Simulation summary

| Formula | System | Method | Remark | Result |
|---|---|---|---|---|
| 4-atom Mo cluster on β-Si3N4(10-10) with 4.5 NH2 and 4.5 NH per nm² | best structure from the search, no reaction with the substrate | HSE06+D3(BJ)//r2SCAN+rVV10 | the same calculation in r2SCAN+rVV10 missed its lab check; may include a change of the surface itself; rests on an intact structure that is metastable against reacting with the surface | Eb/n relative to isolated adatoms (positive = attractive) 1.87 eV; E_bind per atom, free-atom reference (positive = stable) 2.77 eV; binding energy relative to separate adsorbed clusters of 2 and 2 atoms (positive if bound) 1.99 eV |
| 5-atom Mo cluster on clean beta-phase Mo2N(001) | best structure from the search, no reaction with the substrate | r2SCAN+rVV10 | this method missed its lab check; the slab's magnetism may be an artefact | Eb/n relative to isolated adatoms (positive = attractive) 0.94 eV; adatom detachment energy (one atom, final state an isolated adatom) 1.03 eV; formation energy per atom with respect to bulk metal 1.45 eV; E_bind per atom, free-atom reference (positive = stable) 4.54 eV |
| a 4-atom Al cluster on bare Ge(100), with buckled dimers (p(2×2)) | lowest form found, unreacted with the surface | r2SCAN+rVV10 | this method missed its lab check | Eb/n relative to isolated adatoms (positive = attractive) 0.48 eV; formation energy per atom with respect to bulk metal 0.26 eV; E_bind per atom, free-atom reference (positive = stable) 3.48 eV; binding energy relative to separate adsorbed clusters of 2 and 2 atoms (positive if bound) -0.63 eV |
| W cluster with 2 atoms on Ir(111) | best structure from the search, no reaction with the substrate | RPBE | the same calculation in r2SCAN+rVV10 missed its lab check | Eb/n relative to isolated adatoms (positive = attractive) -0.16 eV; adatom detachment energy (one atom, final state an isolated adatom) -0.31 eV; formation energy per atom with respect to bulk metal 1.68 eV; E_bind per atom, free-atom reference (positive = stable) 5.97 eV |
| Ir_3/α-cristobalite SiO2(101), Cl coverage 4.9 per nm² | best structure from the search, no reaction with the substrate | r2SCAN+rVV10 | this method missed its lab check; rests on an intact structure that is metastable against reacting with the surface | Eb/n relative to isolated adatoms (positive = attractive) 1.70 eV; formation energy per atom with respect to bulk metal 4.28 eV; E_bind per atom, free-atom reference (positive = stable) 3.30 eV |
| a 3-atom Ir cluster on bare tetragonal W2N(001), of the β-Mo2N type | lowest form found, including any reaction with the surface | r2SCAN+rVV10 | this method missed its lab check; it reacts with the surface, and a lower structure may well be missing; the slab's magnetism may be an artefact; the surface is metastable, as it has a lower form | Eb/n relative to isolated adatoms (positive = attractive) 0.07 eV; formation energy per atom with respect to bulk metal -0.22 eV; E_bind per atom, free-atom reference (positive = stable) 7.80 eV |
| Sn_6 on hydroxylated α-Al2O3(0001) (15.3 bridging OH nm⁻²) | best structure from the search, no reaction with the substrate | HSE06+D3(BJ)//r2SCAN+rVV10 | the same calculation in r2SCAN+rVV10 missed its lab check | Eb/n relative to isolated adatoms (positive = attractive) 1.46 eV; E_bind per atom, free-atom reference (positive = stable) 2.89 eV; binding energy relative to separate adsorbed clusters of 4 and 2 atoms (positive if bound) 2.08 eV |
| Nb cluster with 2 atoms on Ru(0001) | best structure from the search, no reaction with the substrate | GGA-PBEsol | the same calculation in r2SCAN+rVV10 missed its lab check | Eb/n relative to isolated adatoms (positive = attractive) -0.08 eV; adatom detachment energy (one atom, final state an isolated adatom) -0.17 eV; formation energy per atom with respect to bulk metal 0.14 eV |